1. Mn₃Pd₅ in P4/mmm: r2SCAN meta-GGA G-modulus 60 GPa, Young modulus 160 GPa
2. Ga₄InSb₅ in Imm2: r²SCAN+rVV10 total magnetic moment per atom 0.0 μ_B/atom